Calculated properties

Compound & System & Functional & Remark & Orders of magnitude by which uptake on W(110) is faster than on SiO₂ at 150 °C & Orders of magnitude by which uptake on W(110) is faster than on SiO₂ at 250 °C \\
\hline
clean W(110) vs. amorphous SiO₂ with 4.1 OH/nm² & initial uptake of HfCl4 after the inhibitor 1,2,4-triazole (100 Pa; a full layer wherever it stays), precursor at 10 Pa & transition-state theory on rev-vdW-DF2//r²SCAN+rVV10 (no better than guessing on published processes) & this method missed its lab check on sticking probabilities; first steps on ideal surfaces, not a film's selectivity; one patch of a glass that a learned potential made; the slab has a lower form; this approach missed its lab check on selectivity; uptake on W(110) may be too high & 0.1 & -0.1 \\